DFT results

H2 adsorbed on methylated amorphous SiO2 (a model of SiOCH), with 2.8 Si-CH3 and 1.4 OH per nm², carrying the product of Ru(chd)(CO)3 → Ru(chd)(CO)2* + CO (slab cell with a surface area of 1.45 nm²) was studied in r²SCAN+rVV10 (remark: one patch of a glass that a learned potential made; the slab may have a lower form), where its Δμz of the cell on adsorption, with z along the outward normal and positive meaning positive end outward equals -0.01 e Å, its ΔZPE for adsorption equals 0.04 eV and its adsorption entropy ΔS_ads at 250 °C and 1 bar, harmonic approximation equals -61 J/(mol K).